Ti2RuRh9 in P4/mmm; r²SCAN; wavelength at the reflectance minimum: 540 nm; reflectance at the dip minimum: 70 %
Ti6RhAu in Pm-3, cubic; r²SCAN; wavelength at the reflectance minimum: 420 nm; reflectance at the dip minimum: 43 %
Sc4RuInGa2 in R-3m, rhombohedral; r²SCAN; wavelength at the reflectance minimum: 600 nm; reflectance at the dip minimum: 46 %
Mg4Zn2Ga5 in P2/m; r²SCAN; wavelength at the reflectance minimum: 400 nm; reflectance at the dip minimum: 76 %
Ba2CaPt4Sn3 in P-4m2, tetragonal; r²SCAN; wavelength at the reflectance minimum: 460 nm; reflectance at the dip minimum: 33 %
Mg2Rh2AgZn5 in P4/mbm, tetragonal; r²SCAN; wavelength at the reflectance minimum: 440 nm; reflectance at the dip minimum: 46 %
Heusler Pd2MnSn; r²SCAN; wavelength at the reflectance minimum: 520 nm; reflectance at the dip minimum: 32 %
YMnFe4 in F-43m; r²SCAN; wavelength at the reflectance minimum: 420 nm; reflectance at the dip minimum: 51 %
CuSbSe in P213; r²SCAN; wavelength at the reflectance minimum: 560 nm; reflectance at the dip minimum: 48 %
WPd4Au in Pmmm, orthorhombic; r²SCAN; wavelength at the reflectance minimum: 460 nm; reflectance at the dip minimum: 61 %
Ba2Ni4Ga3Sn in P-4m2, tetragonal; r²SCAN; wavelength at the reflectance minimum: 450 nm; reflectance at the dip minimum: 43 %
RuPtGaAl in F-43m, cubic; r²SCAN; wavelength at the reflectance minimum: 530 nm; reflectance at the dip minimum: 43 %